diamond cubic Si, vacancy-C pair ($\mathrm{V_{Si}}$–$\mathrm{C_{Si}}$), charge -1, spin 1/2, about Cs symmetry, nucleus: Si with 4 Si at 2.36 Å, 5.91 Å from the atom with the most spin, mean of 2 alike
functional: DFT-HSE06
∫(ρ↑ − ρ↓) dV over the atom's Voronoi cell: 0.016 electrons
net s-electron spin within the atom's projector augmented-wave sphere: 0.001 electrons
p-projected spin magnetization within the atom's PAW sphere: 0.006 electrons

4H-SiC, interstitial O, 4H polytype, charge +1, spin 1/2, about Cs symmetry, nucleus: Si with 4 C at 1.81 to 1.87 Å, 1.81 Å from the atom with the most spin, mean of 2 alike
functional: DD-PBE0 on HSE06 geometries
∫(ρ↑ − ρ↓) dV over the atom's Voronoi cell: 0.008 electrons